DFT results

## TiAu3NaTe4 (space group P-43m), neutral V_Ti center, 36-atom cell
optB88-vdW results
maximum site-projected spin moment: 0.000 μB

## BaCrO4 (space group Pnma), (100) surface, 13.5 Å film
rMS-RPBEl results
CBM depth below vacuum: 2.67 eV

## CsRbLiSb (space group P21/m)
vdW-DF-C09 results
electron effective mass m*: 0.16 m_0

## Tl2Pd3Se2 (space group R-3m), neutral V_Tl center (8-fold site), 28-atom cell, from the pure elements
OFR2 results
remark: doubtful: it includes the strain energy of another functional's geometry
formation energy E_f: 1.61 eV

## SnZn3Ca4 (space group R-3m), Au_Zn center (8-fold site), 1 in 12
DFT-r2SCAN results
substitutional energy: -1.17 eV

## GaB4P5 (space group R3m)
DFT-r2SCAN results
electronic density of states near the Fermi level (within about 0.4 eV): 0.071 states/eV per atom

## NaFr2AsBr6 (space group Fm-3m)
PET-MAD-S 1.6+D3(BJ) (machine-learned potential) results
G_H: 12.88 GPa
modulus of elasticity (Hill average): 32.79 GPa
elastic modulus C11: 47.11 GPa
elastic modulus C12: 12.63 GPa
elastic modulus C44: 10.58 GPa
ν (Hill average): 0.273

## tetragonal palladium oxide, neutral V_Pd center, 32-atom cell, O-rich
DFT-PBEsol results
formation energy E_f: -0.17 eV

## Ni3CaSi2 (space group P6/mmm), Zn_Si center, 1 in 12
DFT-HSE06 results
substitutional energy: 0.86 eV

## Ga4ZrSc (space group Imm2), (010) slab, 13.1 Å film
HSE12 results
vacuum work function: 4.31 eV

## La3RhAl3Ge2 (space group P31m), neutral La vacancy, 27-atom cell
DFT-PBEsol results
electronic density of states near the Fermi level (within about 0.4 eV): 0.467 states/eV per atom

## delta-Sb2Te, Co_Sb center (site 3 of 3), 1 in 24
r2SCAN+rVV10 results
electronic density of states near the Fermi level (within about 0.4 eV): 0.268 states/eV per atom